crystal; space group; case; theory; remark; surface energy γ [J/m²]
TiTaCo; I4mm; (102) surface; DFT (PBEsol); -; 2.6
RaBa3O4 (100); No. 221; -; DFT-LDA; -; 0.4
hexagonal Laves phase HfAl2 (10-10); -; -; DFT (PBEsol); -; 1.9
AcSi2; P6/mmm; (10-11) surface; r2SCAN+rVV10; -; 0.8
Sc6C4O; C2/m; (131) surface; DFT (r2SCAN); -; 1.3
Ta2WRe4Al; I4/mmm; (100) surface; DFT (r2SCAN); -; 3.2
PbCdBr4 (001); No. 19; -; r2SCAN+rVV10; -; 0.2
NaW3S7 (001); No. 1; -; r2SCAN+rVV10; -; 0.1
K2Ag (11-21); No. 194; -; r2SCAN+rVV10; -; 0.0
MgB2C (001); No. 63; another cut; DFT (r2SCAN); -; 1.7
La3CSb (041); No. 65; -; DFT (r2SCAN); -; 0.7
Sr4Ti4O11 (102); No. 38; -; DFT (r2SCAN); -; 1.2
TaNi5Be2; P4/nmm; (113) surface, no spin; DFT (r2SCAN); -; 2.7
Ra2As (01-13); No. 164; -; r2SCAN+rVV10; -; 0.3
Mg2Nb2O7 (021); No. 12; -; DFT (r2SCAN); -; 0.8
Tl2Rh2O7; Fd-3m; (211) surface; DFT (r2SCAN); -; 1.4
MgCd4O5; C2/m; (31-2) surface; DFT (r2SCAN); -; 0.8
Mg4Cd3Se2S5 (101); No. 119; -; DFT (r2SCAN); -; 0.6
monoclinic Gd2O3; C2/m; (20-1) surface; r2SCAN+rVV10; -; 1.1
GaAl2GeSiAs3 (11-23); No. 160; -; DFT (r2SCAN); may be polar; 1.0
Ni2BeAl; Fm-3m; (110) surface, no spin; DFT (r2SCAN); -; 2.0
PtGeAs (211); No. 198; -; DFT (r2SCAN); -; 1.0
YPt4Cu6Au2 (010); No. 71; -; DFT (r2SCAN); -; 1.4
Al2VO4 (110); No. 91; another cut; r2SCAN+U; -; 1.8
MgSc6Hf(AsO4)8 (102); No. 121; -; DFT (r2SCAN); -; 1.8
Na2Pt8P (151); No. 38; -; DFT (r2SCAN); -; 1.3
Mg2SnSiP4 (210); No. 7; -; r2SCAN+rVV10; -; 0.9
Sb7Te (10-11); No. 166; -; r2SCAN+rVV10; -; 0.4
KTlCS3 (001); No. 9; -; r2SCAN+rVV10; -; 0.3
famatinite (Cu3SbS4); -; (110) slab; DFT (r2SCAN); -; 0.3
Sr3SnS4 (010); No. 47; -; r2SCAN+rVV10; -; 0.5
LiSrAlF6; P-31c; (10-12) surface; DFT (r2SCAN); -; 0.6